DFT results

r²SCAN gives a substitutional lead impurity at the indium site (next to 3 Cu, 6 In and 2 Ni) in In3CuNi (#156) (sublattice concentration 1/18) a substitution energy of 0.87 eV.
SevenNet-0 (machine-learned potential) gives S substituting for P in Nb4InC2P (P-6m2) (1 in 4) a substitution energy of -0.31 eV.
PBEsol gives Te substituting for S (next to 6 Pb) in Pb3Sn2S2Se3 (R3m) (1 in 8) a substitution energy of 0.64 eV.
PBEsol predicts that Cu substituting for Zn in TaRh2Zn (I4/mmm) (1 in 8) has a substitution energy of 0.45 eV.
BEEF-vdW predicts that a substitutional aluminum impurity at the germanium site (site 1 of 5) in Ge7C (#25) (sublattice concentration 1/56) (remark: doubtful: it includes the strain energy of another functional's geometry) has a substitution energy of 0.15 eV.
HSE06 gives V substituting for Ti in TiCuAl5 (R3m) (1 in 4) a substitution energy of 0.25 eV.
MACE-MPA-0 (machine-learned potential) predicts that a substitutional tin impurity at the silicon site (6-fold site) in Zr10Si7 (#162) (sublattice concentration 1/21) has a substitution energy of 1.98 eV.
PET-OMat-S (machine-learned potential) predicts that a substitutional zinc impurity at the gallium site in Ga2Au5Ge2 (#12) (sublattice concentration 1/6) has a substitution energy of 0.01 eV.
r2SCAN+rVV10 gives a substitutional titanium impurity at the molybdenum site in tetragonal MoBaO4 (sublattice concentration 1/4) (remark: doubtful: it includes the strain energy of another functional's geometry) a substitution energy of 2.57 eV.
HSE06 gives a substitutional nitrogen impurity at the oxygen site in TlNa2PO4 (#121) (sublattice concentration 1/16) (remark: doubtful: it includes the strain energy of another functional's geometry) a substitution energy of 5.10 eV.
r²SCAN gives a substitutional nickel impurity at the aluminum site (site 1 of 3) in Al4CuPt3Ca2 (#21) (sublattice concentration 1/12) a substitution energy of 1.48 eV.
BEEF-vdW gives a substitutional sodium impurity at the mercury site in HgTe (#154) (sublattice concentration 1/12) a substitution energy of -0.74 eV.
PBEsol predicts that a substitutional bismuth impurity at the tin site in Sn2Pd9Hf (#123) (sublattice concentration 1/4) has a substitution energy of 1.23 eV.
SOGGA11 predicts that a substitutional lanthanum impurity at the strontium site in AuMg2Sr (#63) (sublattice concentration 1/8) (remark: doubtful: it includes the strain energy of another functional's geometry) has a substitution energy of -0.04 eV.
r2SCAN-L gives Ag substituting for Mg (site 1 of 3) in Mg3Zr2Ga3 (Pmmm) (1 in 12) (remark: doubtful: it includes the strain energy of another functional's geometry) a substitution energy of -0.01 eV.
r2SCAN+SOC predicts that a substitutional gallium impurity at the germanium site in wurtzite-stannite CdCu2GeS4 (sublattice concentration 1/4) has a substitution energy of -0.79 eV.